First-principles data

## substitutional antimony on an copper site in a-Cu$_{50}$Zr$_{50}$, mean value over the sites sampled
DFT (r2SCAN) results
remark: a learned potential made the glass
Sb Bader charge: -1.36 e
V$_B$(Sb): 26.2 Å^3
magnetic moment of the antimony atom, m(Sb): 0 Bohr magnetons
shortest Sb–X distance (X = any atom): 2.58 Å